Simulation summary

At the HSE06 level, BaMg2P2 [P-3m1] shows a V/N of 25.0 Å^3/atom. At the Boltzmann equation in r2SCAN level, AuScO2 [R-3m] (temperature: 300) shows a Tr(κL)/3 at 300 K from DFT (r2SCAN) and the Boltzmann transport equation of 17.66 W/(m·K), a 300 K lattice thermal conductivity (LTC) in the lowest-κ direction from r2SCAN Boltzmann transport calculations of 15.47 W/(m·K), a max-to-min anisotropy ratio of the phonon thermal conductivity at 300 K from r²SCAN BTE calculations of 1.42, a mean phonon Γ/ω at 300 K (r2SCAN BTE) of 1.65 % and an off-diagonal fraction κOD/κL at 300 K (BTE, r2SCAN) of 0.81 %. At the a learned potential, on a structure that the potential relaxed and DFT didn't level, Sc3Se3S [I4_132] shows a MLIP-relaxed volume (no DFT relaxation) of 21.43 Å^3/atom, a MLFF formation energy E_form of the MLFF-optimised structure without DFT re-optimisation of -1.978 eV per atom and an energy relative to competing phases from a machine-learning potential, on a geometry optimized with the potential but not with DFT of 29 meV atom⁻¹. At the r2SCAN+rVV10, at 0 K, by one route level, K4CuIn5Se10 [Cc] shows a spontaneous polarization of 3.8 μC/cm². At the r2SCAN level, the SrOs2RhIrB4 (101) surface [P2] shows a surface energy σ of 1.86 J/m^2. According to r2SCAN+rVV10, Tl2BaSnTe4 [Pnma] has a modulus of elasticity in shear of 8 GPa and a Young's modulus of 21 GPa. According to Boltzmann transport in two models of scattering (r2SCAN's bands fitted to HSE06's, with spin-orbit coupling), Ag2AuGe2Si3P6 [I-42m] (temperature: 900, bands: hse06, doping: 19) has a two-signed Seebeck coefficient S (T = 900 K) of -109 μV K⁻¹. At the HSE06+D3 level, Sn(BF4)2 [P4/nnc] shows a V/N of 15.2 Å^3/atom. At the r2SCAN level, the Y2Ni2O7 (211) surface [Fd-3m] (no spin) shows an electron work function of 5.20 eV. According to r2SCAN, Hf3(BO3)4 [I-43d] has a formation energy of -2.94 eV per atom. At the r2SCAN level, Pa3Ir3Sb4 [I-43d] shows a total magnetic moment per atom of 0.00 μB per atom. According to r2SCAN+rVV10, CdGa2GeAs4 [I-4] has a V/N of 23.7 Å^3/atom. According to r2SCAN, Ba2InNbO6 [Fm-3m] has a V/N of 14.3 Å^3/atom. According to r2SCAN, YTiRuO6 [P312] has a maximum local magnetic moment of 1.58 μB, a μ_0M_s of 0.00 T and an energy by which FM order is favored over the best competing order of -19 meV per magnetic atom. According to r2SCANh, Sn4GeSbI [Fdd2] has a formation energy of -0.01 eV per atom. According to HSE06, FeCrF6 [P312] (temperature: 300) (remark: without scattering by spins) has a lattice thermal conductivity (LTC) along the highest-LTC direction, HSE06-BTE, 300 K of 16.58 W/(m·K), an isotropic average of κl at 300 K in the absence of isotopic disorder (HSE06 Boltzmann transport calculation) of 12.44 W/(m·K), a κ_lat (a axis, 300 K, HSE06 BTE) of 10.34 W/(m·K), a bb component of the lattice thermal conductivity tensor at 300 K (BTE with HSE06 force constants) of 10.34 W/(m·K) and a lattice thermal conductivity along the c axis at 300 K (BTE, HSE06) of 16.58 W/(m·K).